Calculated properties

(100) tetragonal Zr2Rh2Ag surface (P4/mbm, #127), thickness t = 11.2 Å; SCAN+rVV10; computed bandgap energy 0.00 eV
orthorhombic HfSnO4 (Pmn21, #31), N-for-O substitution (N(O)) (next to 2 Hf and 1 Sn), with 6.25% nitrogen; LDA (remark: doubtful); computed widest DOS gap near the Fermi level EF 1.103 eV
Ta5W6Mo (Immm), neutral W vacancy (next to 2 Mo and 6 Ta), 24-atom cell; PBEsol; electronic DOS in a window of about ±0.4 eV centered on the Fermi energy 0.737 states/eV per atom
rhombohedral lanthanum ferrite; PBEsol; electronic DOS in a window of about ±0.4 eV centered on the Fermi energy 0.554 states/eV per atom; degree of spin polarisation around EF -62.82 %; highest spin moment of any atom 2.451 Bohr magnetons [experiment: LaFeO3 (Pnma): ordered moment 4.6 μB (for Fe)]